[ωB97X-V] the transition state of the gas-phase ligand exchange ReCl5 + SiH2I2 → ReCl4I + SiH2ClI, triplet path: interatomic distance R(Re-Cl) of the cleaving bond = 2.52 angstrom, bond order (Mayer) of the Re–Cl bond undergoing cleavage = 0.55, interatomic distance R(Si-I) of the cleaving bond = 2.79 angstrom, bond order (Mayer) of the Si–I bond undergoing cleavage = 0.62, forming Re–I bond length = 2.77 angstrom, Mayer bond order of the forming Re-I bond = 0.72